First-principles data

RPBE predicts that the (103) twin boundary in C54 TiSi2 (with a the shortest axis and c the longest) (remark: not checked against measurements) has a grain boundary energy of 0.697 J/m². DFT (r2SCAN) predicts that the (311) twin–matrix interface in NiSi (structure type MnP) (remark: not checked against measurements) has a grain boundary energy of 1.033 J/m² and an excess volume per area of 0.26 Å. DFT (PBEsol) predicts that the asymmetric 27.8° grain boundary (2 -8 7)/(-10 4 1) (Σ13) in L12 Ni3Si (remark: not checked against measurements; may depend on the cell's size) has a grain boundary energy of 1.4 J/m². RPBE predicts that the (31-42) twin boundary of MoP in its WC-type structure (remark: not checked against measurements) has a grain boundary energy of 1.719 J/m². DFT (PBEsol) predicts that the asymmetric 61.9° grain boundary (1 -5 5)/(-7 -1 1) (Σ17) in L12 Zr3Al (remark: not checked against measurements; may depend on the cell's size) has a grain boundary energy of 0.73 J/m². DFT (PBEsol) gives the Σ73 (11 -3 4)[11-2] symmetric tilt grain boundary in bcc Mo (remark: the same calculation in r2SCAN missed its lab check) a grain boundary energy of 2.112 J/m². DFT (PBEsol) gives the FeB-type TiSi 94° (-1 -2 1)/(-3 -2 5) asymmetric GB (remark: not checked against measurements) a grain boundary energy of 1.52 J/m². RPBE predicts that the fcc Ag STGB (Σ = 59, rotation axis [11-2], GB plane (7-13)) (remark: the same calculation in r2SCAN missed its lab check) has a grain boundary energy of 0.458 J/m². RPBE gives the Ta (bcc) Sigma 11 CSL grain boundary (symmetric tilt, plane (332), rotation axis [1-10]) (remark: the same calculation in r2SCAN missed its lab check) a grain boundary energy of 1.163 J/m². RPBE predicts that the (332)[1-10] symmetric tilt grain boundary in β-Sn (remark: the same calculation in r2SCAN missed its lab check; sensitive to the k-points) has a grain boundary energy of 0.151 J/m². DFT (r2SCAN) gives the (101)[010] symmetric tilt grain boundary in C11b MoSi2 (remark: not checked against measurements) a grain boundary energy of 0.573 J/m² and an excess volume per area of 0.07 Å. DFT (r2SCAN) gives the Σ5 (001) twist grain boundary in fcc Ir (remark: this method missed its lab check) a grain boundary energy of 1.34 J/m² and an excess volume per area of 0.26 Å. DFT (PBEsol) gives the (32-53) twin boundary in hcp Ru (remark: the same calculation in r2SCAN missed its lab check) a grain boundary energy of 2.247 J/m². DFT (r2SCAN) predicts that the Σ35 (513)[11-2] symmetric tilt grain boundary in fcc Au (remark: this method missed its lab check) has a grain boundary energy of 0.399 J/m² and an excess volume per area of 0.32 Å. hybrid DFT (HSE06) gives the (-211) twin boundary in monoclinic ZrO2 (remark: not checked against measurements; a lower structure may exist) a grain boundary energy of 1.355 J/m². DFT (PBEsol) gives the Σ13 (431)[-111] symmetric tilt grain boundary in rock-salt TiN (remark: not checked against measurements) a grain boundary energy of 2.579 J/m².